t-ZrO2 (112) slab in vacuum (P42/nmc, 8 cation layers), Miller indices referred to a 3.6 × 3.6 × 5.2 Å cell, 3 HF adsorbed per 37 Å² surface cell on each side by PBEsol on r2SCAN+rVV10 geometries (remark: not checked against measurements) → bulk energy difference ΔE, parent phase minus monoclinic (P21/c) phase 78.7 meV per cation
a free-standing (010) film of 2 cation layers cut from polar orthorhombic (Pca21) HfO2, polar axis c, in-plane lattice relaxed, with areas as cut, bare by r2SCAN on r2SCAN+rVV10 geometries (remark: not checked against measurements) → bulk energy difference ΔE, parent phase minus monoclinic (P21/c) phase 61.7 meV per cation